hydroxylated α-Al2O3(0001) slab carrying 15.3 bridging OH groups per square nanometer of surface, surface O atom (bonded to 2 Al, and to Ru of the adsorbate; accepting an H bond from O; 0.1 Å below the adsorbate-free surface's top heavy atom) beside the adsorbed product of the step O-H* + RuCp2 → O-Ru(C5H5)* + CpH, adsorbed at a surface density of 0.73 × 10¹⁴ per cm² by PBEsol ΔSCF on r2SCAN+rVV10 geometries (remark: its lab check passed, but had no case like this; the product may have lower forms) → EB(O 1s) − EB(substrate O 1s) -0.98 eV
monoclinic hafnia, complex formed by a substitutional lutetium impurity at the hafnium site and a substitutional niobium impurity at the hafnium site (Lu_{Hf}–Nb_{Hf}), charge +1, spin 1/2, about C1 symmetry, nucleus: O with 3 Hf at 2.06 to 2.16 Å, 2.65 Å from the atom with the most spin by DFT-HSE06 → smallest-magnitude principal value of the ¹⁷O hyperfine tensor 0.17 MHz, ¹⁷O HFC principal value Aii (second largest in magnitude) 0.31 MHz, largest-magnitude principal value of the ¹⁷O hyperfine tensor -36.6 MHz, core spin-polarisation contribution to A_iso(¹⁷O) 10.4 MHz
amorphous In-Ga-Zn oxide (In:Ga:Zn = 1:3:6), Ga atom (bonded to 5 O; 3.97 Å from the defect) at an O vacancy with one H 2.4 Å away (charge -1; as H on metal; the missing O was bonded to 2 In, 1 Ga and 1 Zn; the metals nearest to the vacant site are In at 1.7 Å, Ga at 1.9 Å, Zn at 2.3 Å, In at 2.6 Å and Zn at 3.4 Å) by DFT-r2SCAN (remark: not checked against measurements; a learned potential made the glass; it may ionize in a larger cell; metals trap two of the electrons, and in HSE06 such forms are almost never as stable as charge +1; without the cell's charged background, about 0.2 eV higher per unit of positive charge; with the core hole its sign may differ) → initial-state Ga 1s core-level binding energy shift relative to the Ga average in the defect-free film -0.21 eV, initial-state Ga 1s core-level binding energy shift relative to the same atom in the defect-free structure 0.05 eV
HCOOH* dissociating to COOH* + H* on Ru(0001) at 1.3 chd/nm², 1.59 nm² cell, chd: 1,3-cyclohexadiene by r2SCAN+rVV10//rev-vdW-DF2 (remark: not checked against measurements; the search may have missed a lower arrangement of the layer) → ΔE_rxn (species adsorbed separately) -0.91 eV
gas-phase dissociation AsH(NMe2)⁺ → AsH + NMe2⁺ (rearranged) by ωB97M-V//ωB97X-D3(BJ) (remark: not checked against measurements) → ΔE of dissociation at 0 K 1.33 eV
amorphous InZnO_x (In/Zn = 1/5), O atom (bonded to 2 In and 2 Zn; 3.83 Å from the defect) at an O vacancy holding one H (charge -1; as H on metal; the missing O was bonded to 4 Zn; nearest metals Zn at 1.7 Å, Zn at 1.8 Å, Zn at 1.9 Å, Zn at 2.1 Å and Zn at 3.2 Å) by HSE06 on r2SCAN geometries (remark: such values missed their lab check; a learned potential made the glass; it may ionize in a larger cell; metals trap two of the electrons, and in HSE06 such forms are almost never as stable as charge +1) → oxygen-17 quadrupolar coupling C_Q 2.74 MHz
wurtzite ZnO (P63mc), Cu on Zn's site next to Si on Zn's site, charge +2, spin 1/2, about C1 symmetry, nucleus: Si with 4 O at 1.64 to 1.67 Å, part of the defect, 3.54 Å from the atom with the most spin by DD-PBE0 on HSE06 geometries → integrated spin magnetization in the atom's Voronoi volume 0.000 electrons
ordered Mg0.5Zn0.5O (Pmc21, #26), substitutional platinum impurity at the magnesium site (Pt_{Mg}), chemically ordered alloy, growth conditions giving the lowest formation energy, Δμ(Pt) = 0 eV, Δμ(Mg) = -4.79 eV with respect to elemental Pt and Mg by r2SCAN with HSE06 band edges (remark: the host itself is unstable; the chemical potentials are unsure; an unsure finite-size correction; not checked against measurements) → formation energy in the +3 charge state with the Fermi level at the valence band maximum -0.58 eV
ordered Hf0.5Zr0.5O2 (Pc, #7), complex formed by a substitutional yttrium impurity at the zirconium site and an interstitial hydrogen atom (Y_{Zr}–H_{i}), polar orthorhombic phase, Hf and Zr in alternate (001) planes, charge +1, spin 1/2, about C1 symmetry, nucleus: Hf with 7 O at 2.09 to 2.26 Å, 2.1 Å from the atom with the most spin by DFT-HSE06 (remark: a lower, rearranged state exists; the isotropic part lacks core polarization) → ¹⁷⁷Hf isotropic hyperfine parameter a_iso -17.9 MHz, dipolar ¹⁷⁷Hf hyperfine coupling constant T (A∥ = a_iso + 2T) -0.56 MHz
amorphous Ga-Zn oxide (Ga:Zn = 1:5), metal with a share of the trapped electrons at an O vacancy holding one H (charge -1; with two electrons trapped on metals) by r2SCAN ΔSCF (remark: not checked against measurements; a learned potential made the glass; without the cell's charged background, about 0.2 eV higher per unit of positive charge; some sites may ionize in a larger cell; most sites are probably less stable than at charge +1) → mean Ga 2p core-level binding-energy shift over 14 Ga sites (relative to the Ga mean in the defect-free film) -0.53 eV, Ga 2p XPS binding-energy shift from the element's average in the defect-free film (lowest of 14 sites occupied by Ga) -0.86 eV, Ga 2p core-level binding energy shift relative to the Ga average in the defect-free film (maximum over 14 sites where the atom is Ga) -0.14 eV
the gas-phase dissociation SiCl(OMe)3 → Si(OMe)3 + Cl by CCSD(T)//ωB97X-D3(BJ) (remark: not checked against measurements) → bond strength (BDE, 0 K) 5.18 eV
release of adsorbed cyclopentadienyl and SiH3 from cyclo[CH(SiH3)CHCHCHCH]* on Si-terminated ZrSi2(021) (axis setting c < a < b) by r2SCAN+rVV10//rev-vdW-DF2 (remark: not checked against measurements) → ΔE_rxn (species adsorbed separately) -0.76 eV